{"compound": "SiO2–GeO2–B2O3–La2O3 glass (72.2 mol% SiO2, 16.7 mol% GeO2, 6.1 mol% B2O3, 5 mol% La2O3)", "method": "r2SCAN+rVV10", "remark": "a learned potential made the glass", "harmonic specific heat at 500 K [kJ/(kg K)]": 0.784, "harmonic specific heat at 600 K [kJ/(kg K)]": 0.832}
{"compound": "non-crystalline Mg54Ti21Fe18Ni7 (at.%)", "method": "r2SCAN", "remark": "a learned potential made the glass; the alloy has partly unmixed", "harmonic specific heat at 500 K [kJ/(kg K)]": 0.650, "harmonic specific heat at 600 K [kJ/(kg K)]": 0.655}